compound, system, theory, Re-Br distance (center to ligand) [Å], smallest Br-Re-Br angle [degrees], largest Br-Re-Br angle [degrees]
gaseous ReBr4⁺, "triplet, cation of: rhenium tetrabromide", ωB97X-D3(BJ), 2.295, 109, 110